DFT results

At the r2SCAN level, TlBeB3O6 [Pna21] shows a 6s orbital population per Tl atom (occupied states) of 1.8, a centre of gravity of the occupied Tl 6s states with respect to the top of the valence band of -2.27 eV, a 6p orbital population per Tl atom (occupied states) of 0.5, a centre of gravity of the occupied Tl 6p states with respect to the top of the valence band of -2.38 eV, a 2p orbital population per B atom (occupied states) of 1.1 and a centre of gravity of the occupied B 2p states with respect to the top of the valence band of -5.28 eV. At the r2SCAN level, Ni₂CaAsP [I4mm] shows a 3d orbital population per Ni atom (occupied states) of 8.9, an occupied Ni 3d band center relative to the Fermi level of -2.19 eV, a 4s orbital population per As atom (occupied states) of 1.7, an occupied As 4s band center relative to the Fermi level of -12.12 eV, a 4p orbital population per As atom (occupied states) of 4.0 and an occupied As 4p band center relative to the Fermi level of -4.41 eV. At the r2SCAN+rVV10 level, Bi3InTe4 [Pm] shows a 6s orbital population per Bi atom (occupied states) of 1.9, an occupied Bi 6s band center relative to the Fermi level of -11.02 eV, a 6p orbital population per Bi atom (occupied states) of 2.8, an occupied Bi 6p band center relative to the Fermi level of -3.22 eV, a 5s orbital population per In atom (occupied states) of 1.2 and an occupied In 5s band center relative to the Fermi level of -6.11 eV. According to r2SCAN, BiSn₄In [C2/m] has a 5s orbital population per In atom (occupied states) of 1.4, an occupied In 5s band center relative to the Fermi level of -4.66 eV, a 5p orbital population per In atom (occupied states) of 1.7, an occupied In 5p band center relative to the Fermi level of -3.78 eV, a 5s orbital population per Sn atom (occupied states) of 1.6 and an occupied Sn 5s band center relative to the Fermi level of -6.73 eV. At the r2SCAN level, KBaHg6 [P-6m2] shows a 3p orbital population per K atom (occupied states) of 6.0, an occupied K 3p band center relative to the Fermi level of -15.15 eV, a 5p orbital population per Ba atom (occupied states) of 6.0, an occupied Ba 5p band center relative to the Fermi level of -14.43 eV, a 5d orbital population per Hg atom (occupied states) of 10 and an occupied Hg 5d band center relative to the Fermi level of -7.54 eV. At the r2SCAN level, MgRuSi4 [I4/mcm] shows a 4d orbital population per Ru atom (occupied states) of 7.6, an occupied Ru 4d band center relative to the Fermi level of -3.83 eV, a 3p orbital population per Si atom (occupied states) of 2.8 and an occupied Si 3p band center relative to the Fermi level of -4.33 eV. According to r2SCAN, MoLaO₄Cl [P2₁/c] has a 2p orbital population per O atom (occupied states) of 4.7, a centre of gravity of the occupied O 2p states with respect to the top of the valence band of -2.42 eV, a 3p orbital population per Cl atom (occupied states) of 5.4 and a centre of gravity of the occupied Cl 3p states with respect to the top of the valence band of -1.17 eV. At the r2SCAN level, K3Ta3O6(BO3)2 [P-62m] shows a 2p orbital population per O atom (occupied states) of 5.0 and a centre of gravity of the occupied O 2p states with respect to the top of the valence band of -2.45 eV. At the r2SCAN+rVV10 level, C₅H₆N₄O [P2₁/c] shows a 2p orbital population per C atom (occupied states) of 2.3, a centre of gravity of the occupied C 2p states with respect to the top of the valence band of -5.56 eV, a 1s orbital population per H atom (occupied states) of 0.5, a centre of gravity of the occupied H 1s states with respect to the top of the valence band of -6.74 eV, a 2p orbital population per O atom (occupied states) of 4.5 and a centre of gravity of the occupied O 2p states with respect to the top of the valence band of -4.59 eV. At the r2SCAN+rVV10 level, ordered Sr₀.₅Ca₀.₅S [P6₃/mmc] shows a 3p orbital population per S atom (occupied states) of 5.5 and a centre of gravity of the occupied S 3p states with respect to the top of the valence band of -1.46 eV. At the r2SCAN level, Zn4In2Ga5 [C2/m] shows a 4s orbital population per Ga atom (occupied states) of 1.4, an occupied Ga 4s band center relative to the Fermi level of -5.95 eV, a 4p orbital population per Ga atom (occupied states) of 2.4 and an occupied Ga 4p band center relative to the Fermi level of -3.49 eV. At the r2SCAN+rVV10 level, K2TeSe4 [C2/m] shows a 3p orbital population per K atom (occupied states) of 6.0, a centre of gravity of the occupied K 3p states with respect to the top of the valence band of -13.78 eV, a 5s orbital population per Te atom (occupied states) of 1.9, a centre of gravity of the occupied Te 5s states with respect to the top of the valence band of -10.79 eV, a 5p orbital population per Te atom (occupied states) of 3.8 and a centre of gravity of the occupied Te 5p states with respect to the top of the valence band of -2.89 eV.